{"compound": "calcite-type indium(III) borate", "space_group": "No. 167", "method": "DFT-LDA", "hole mass (harmonic mean over directions) [m_e]": 1.462}
{"compound": "CdZnTe2", "space_group": "P-4m2", "method": "DFT-LDA", "hole mass (harmonic mean over directions) [m_e]": 0.156}
{"compound": "half-Heusler TiRhSb", "method": "r²SCAN", "hole mass (harmonic mean over directions) [m_e]": 0.644}
{"compound": "tetragonal lead(II) titanate", "space_group": "No. 99", "system": "pressurized to 15 GPa", "method": "GGA-PBEsol", "hole mass (harmonic mean over directions) [m_e]": 0.393}
{"compound": "lanthanum yttriate", "space_group": "No. 156", "system": "pressurized to 3 GPa", "method": "r²SCAN", "remark": "doubtful", "hole mass (harmonic mean over directions) [m_e]": 1.206}
{"compound": "LiBeSb", "space_group": "No. 129", "method": "AM05", "hole mass (harmonic mean over directions) [m_e]": 0.224}
{"compound": "AlB2N3", "space_group": "I-4m2", "system": "-0.5% biaxial strain in the (100) plane", "method": "DFT-LDA", "remark": "doubtful", "hole mass (harmonic mean over directions) [m_e]": 0.834}
{"compound": "fluorite CdF2", "space_group": "Fm-3m", "system": "at 9 GPa", "method": "GGA-PBEsol", "hole mass (harmonic mean over directions) [m_e]": 2.810}
{"compound": "antifluorite dilithium selenide", "method": "LDA+SOC", "hole mass (harmonic mean over directions) [m_e]": 0.523}
{"compound": "rock-salt SrS", "space_group": "Fm-3m", "method": "GGA-PBEsol", "hole mass (harmonic mean over directions) [m_e]": 0.500, "shear modulus (Hill average) [GPa]": 34.66, "Young's modulus (Hill average) [GPa]": 85.47, "elastic constant C11 [GPa]": 122.9, "elastic constant C12 [GPa]": 18.55}
{"compound": "antifluorite dirubidium selenide", "space_group": "No. 225", "system": "under biaxial strain of +2.4% in the (001) plane", "method": "GGA-PBEsol", "remark": "doubtful", "hole mass (harmonic mean over directions) [m_e]": 2.317}
{"compound": "aluminium nitride", "system": "under biaxial strain of +2% in the (0001) plane", "method": "GGA-PBEsol", "hole mass (harmonic mean over directions) [m_e]": 0.636, "shear modulus (Hill average) [GPa]": 116.5, "Young's modulus (Hill average) [GPa]": 286.9, "elastic constant C11 [GPa]": 346.6, "elastic constant C12 [GPa]": 108.8, "measured": "unstrained AlN (P63mc): shear modulus = 137 GPa (ceramic, 298 K), Young's modulus = 340 GPa (ceramic, 98% AlN), C11 = 410 GPa; unstrained AlN (hexagonal, P63mc): C12 = 140 GPa (single crystal, extracted by fitting measured SAW data, surface acoustic wave velocities)"}
{"compound": "YScIn2N4", "space_group": "R-3m", "method": "DFT-LDA", "hole mass (harmonic mean over directions) [m_e]": 0.613}
{"compound": "KLiTe", "space_group": "No. 129", "system": "pressurized to 2 GPa", "method": "mBJ+SOC", "remark": "doubtful", "hole mass (harmonic mean over directions) [m_e]": 0.798}
{"compound": "rock-salt barium monotelluride", "system": "under biaxial strain of -1% in the (110) plane", "method": "mBJ", "hole mass (harmonic mean over directions) [m_e]": 0.470}
{"compound": "Al2BP3", "space_group": "I-4m2", "system": "-0.5% uniaxial strain along [100]", "method": "r²SCAN", "hole mass (harmonic mean over directions) [m_e]": 0.345}